Simulation summary

| crystal | space group | system | functional | result |
|---|---|---|---|---|
| rhombohedral HfSe2 | R-3m | +3% equibiaxial strain in (0001), other strain components zero | HSE06+D3 | average nearest-neighbor distance 2.686 Å; shortest Se nearest-neighbour distance 2.686 Å; longest center-to-vertex distance in the Se coordination polyhedron 2.686 Å |
| tetragonal MoRh6Sn | P4/mmm | using the MoRh6Ga cell parameters | r2SCAN | average nearest-neighbor distance 2.651 Å; ⟨dNN⟩ (Sn site, 12-fold coordination) 2.727 Å |
| CrB-type ZrSi | - | +3% equibiaxial strain in (010), other strain components zero | r2SCAN | average nearest-neighbor distance 2.627 Å; shortest Si nearest-neighbour distance 2.487 Å; longest center-to-vertex distance in the Si coordination polyhedron 2.939 Å |
| rhombohedral CaB2TiO6 | R-3c | using the CaB2HfO6 cell parameters | HSE06 | average nearest-neighbor distance 1.557 Å; ⟨dNN⟩ (Ti site, 6-fold coordination) 1.981 Å |